Crystal, Space group, System, Theory, Remark, Result
CdCu₃O₆Sn₂, "P4mm, no. 99", -, BEEF-vdW, -, density of states within about 0.4 eV of the Fermi level 0.256 states/eV per atom
Al₂CuPt₂Ti, "P2/m, no. 10", "Fe dopant on a Pt site (12-fold site), 1 of 12 replaced", HSE03, -, density of states within about 0.4 eV of the Fermi level 0.310 states/eV per atom; spin polarisation near the Fermi level -5.15 %; largest spin moment on one atom 3.338 μB
Ni3Ti-type Pt₃Zr, -, "Hf dopant on a Zr site (site 2 of 2), 1 of 8 replaced", DFT-HSE06, -, density of states within about 0.4 eV of the Fermi level 0.110 states/eV per atom
Nb₅Se₄, "I4/m, no. 87", "Re dopant on a Nb site (7-fold site), 1 of 15 replaced", DFT-PBEsol, -, density of states within about 0.4 eV of the Fermi level 0.573 states/eV per atom
AuRh₂Y₅, "Fmmm, no. 69", "neutral Rh vacancy, 32-atom supercell", HSE12, -, density of states within about 0.4 eV of the Fermi level 0.648 states/eV per atom
NiPt₆W, "P4/mmm, no. 123", -, HISS, -, density of states within about 0.4 eV of the Fermi level 0.386 states/eV per atom; spin polarisation near the Fermi level -22.47 %; largest spin moment on one atom 0.989 μB
Al₁₂GaZn₃, "P4/mmm, no. 123", "neutral antisite Ga on the Al sublattice (site 5 of 5), 32-atom supercell", DFT-r2SCAN, -, density of states within about 0.4 eV of the Fermi level 0.363 states/eV per atom
As₂Au₃La, "P1̄, no. 2", -, DFT-HSE06, -, density of states within about 0.4 eV of the Fermi level 0.114 states/eV per atom
La2Mn3ZnGe4, P-4m2, "neutral Ge vacancy (next to 1 Ge and 4 Mn), 30-atom cell", DFT-PBEsol, -, density of states within about 0.4 eV of the Fermi level 0.707 states/eV per atom; spin polarisation near the Fermi level -26.92 %; net spin moment of the cell 24.67 μB; largest spin moment on one atom 3.281 μB
W5Mo4, I4/mmm, -, OFR2, -, density of states within about 0.4 eV of the Fermi level 0.539 states/eV per atom
IrNpSn, "P6̄2m, no. 189", -, DFT (LDA), -, density of states within about 0.4 eV of the Fermi level 2.161 states/eV per atom; spin polarisation near the Fermi level 83.58 %; largest spin moment on one atom 3.159 μB
FePd₃, "P6₃/mmc, no. 194", "Cu dopant on a Fe site, 1 of 6 replaced", DFT-PBEsol, -, density of states within about 0.4 eV of the Fermi level 0.914 states/eV per atom; spin polarisation near the Fermi level -34.50 %; net spin moment of the cell 21.51 μB; largest spin moment on one atom 3.288 μB
MoTi₅, "Cmmm, no. 65", -, DFT-HSE06, -, density of states within about 0.4 eV of the Fermi level 0.797 states/eV per atom
2H-NbS2, P63/mmc, "Au substituting for Nb, 1 in 8", GFN1-xTB (tight binding), doubtful: it relaxed to a cell whose proportions differ from the given one's by over 8%, density of states within about 0.4 eV of the Fermi level 0.756 states/eV per atom
gamma-MoC, P-6m2, "Pd substituting for Mo, 1 in 18", DFT-HSE06, -, density of states within about 0.4 eV of the Fermi level 0.203 states/eV per atom
C₄Ti₇Zr, "Pm, no. 6", "neutral C vacancy (site 1 of 3), 36-atom supercell", BEEF-vdW, -, density of states within about 0.4 eV of the Fermi level 0.749 states/eV per atom